First-principles data

| Compound | Symmetry | Method | Shear modulus [GPa] | Young's modulus [GPa] |
|---|---|---|---|---|
| Cr5Al8 | I4/m, tetragonal | r²SCAN | 69 | 167 |
| Sc6B8NF | P3m1, trigonal | r²SCAN | 142 | 335 |
| SrSi(BO3)2 | Ibam, orthorhombic | r²SCAN | 33 | 87 |
| LiMg2Hg2AlS6 | P1 | r²SCAN+rVV10 | 17 | 47 |
| ZnInGa2As3Te | Cmc2_1, orthorhombic | r²SCAN+rVV10 | 33 | 85 |
| Co12Ni9Te4 | P4mm | r²SCAN | 59 | 150 |
| TiTaN2 | P4/mmm, tetragonal | r²SCAN | 179 | 454 |
| TaRe | Pm-3m | r²SCAN | 160 | 407 |
| CsLu2CuTeSe3 | P3m1, trigonal | r²SCAN+rVV10 | 25 | 64 |
| Co2SnSb | P-6m2 | r²SCAN | 61 | 155 |
| Hf3Pb2B4 | P-6m2, hexagonal | GGA-PBEsol | 68 | 166 |
| AlVSi7O18 | P1, triclinic | r²SCAN+rVV10 | 37 | 82 |